Simulation summary

RPBE//rev-vdW-DF2 predicts that B adatom on Ru(10-15) (remark: the same calculation in rev-vdW-DF2 missed its lab check) has a formation energy with BH3(g) and H2(g) as reference states of -1.60 eV.